Calculations on a surface Mo atom (bonded to H and 10 Mo; level with the adsorbate-free surface's top heavy atom; one of 2 alike) beside reacted SiH3 (split into SiH (on Mo) and 2 × H (on Mo)) on bare Mo(110) (coverage 0.89 per nm²) with RPBE ΔSCF on r²SCAN+rVV10 geometries (remark: its lab check passed, but had no case like this; other products may be lower) yield an E_B(Mo 3d5/2) (E_F = 0, calibrated to one experimental line) of 227.71 eV and an E_B(Mo 3d5/2) − E_B(substrate Mo 3d5/2) of -0.19 eV.